DFT results

We ran PBEsol on BaCu2S2 (space group I4/mmm) (+5.4% shear strain between [001] and [100]) and found that its softest optical mode frequency at q = 0 (negative if unstable) is 67.09 1/cm.

We ran rigid-ion Morse (force field) on Sr3CaO4 (space group Cmmm) and found that its softest optical mode frequency at q = 0 (negative if unstable) is 100.6 1/cm.

When ScTi2AsO6 (space group R3) is calculated with SevenNet-l3i5 (machine-learned potential), the softest optical mode frequency at q = 0 (negative if unstable) is 147.8 1/cm.

When RbFeF<sub>6</sub> (space group R-3m, No. 166) is calculated with PET-OMat-S (machine-learned potential), the softest optical mode frequency at q = 0 (negative if unstable) is -797.1 1/cm.

We ran MACE-MPA-0 (machine-learned potential) on Ag<sub>7</sub>AuIn<sub>2</sub>Sb (space group Cm, No. 8) and found that its softest optical mode frequency at q = 0 (negative if unstable) is 47.39 1/cm.

We ran PBEsol on InGa<sub>5</sub>P<sub>3</sub>As<sub>3</sub> (space group Pmm2, No. 25) and found that its softest optical mode frequency at q = 0 (negative if unstable) is 57.33 1/cm.

When Au<sub>2</sub>CdGeS<sub>4</sub> (space group Pmn2<sub>1</sub>, No. 31) is calculated with PET-OMat-S (machine-learned potential), the softest optical mode frequency at q = 0 (negative if unstable) is 24.86 1/cm.

We ran EAM (force field) on Ni<sub>8</sub>Al (space group I4/mmm, No. 139) and found that its softest optical mode frequency at q = 0 (negative if unstable) is 153.9 1/cm.

We ran rigid-ion Morse (force field) on Sr3TiGeO7 (space group I4mm) and found that its softest optical mode frequency at q = 0 (negative if unstable) is 90.35 1/cm.

When WRu<sub>4</sub>Ag<sub>3</sub> (space group I4/mmm, No. 139) is calculated with PET-OMat-S (machine-learned potential), the softest optical mode frequency at q = 0 (negative if unstable) is 71.02 1/cm.

When AgCu5 (space group P-3m1) is calculated with MACE-MPA-0 (machine-learned potential), the softest optical mode frequency at q = 0 (negative if unstable) is 47.18 1/cm.

When Cs<sub>2</sub>RbTaOF<sub>5</sub> (space group I4mm, No. 107) is calculated with PET-OMat-S (machine-learned potential), the softest optical mode frequency at q = 0 (negative if unstable) is -88.15 1/cm.

When UPt<sub>2</sub>Al<sub>3</sub> (space group P6/mmm, No. 191) is calculated with PBEsol (remark: not the ground state), the softest optical mode frequency at q = 0 (negative if unstable) is 80.28 1/cm.

We ran LDA on CdInAsTe (space group R3m, No. 160) and found that its softest optical mode frequency at q = 0 (negative if unstable) is 32.52 1/cm.

When Li3VSSe3 (space group R3m) is calculated with SevenNet-0 (machine-learned potential), the softest optical mode frequency at q = 0 (negative if unstable) is 59.25 1/cm.

When UGa2 (space group P6/mmm) is calculated with r2SCAN (remark: doubtful: the cell's symmetry or starting geometry may have kept it from a lower structure), the softest optical mode frequency at q = 0 (negative if unstable) is 109.4 1/cm.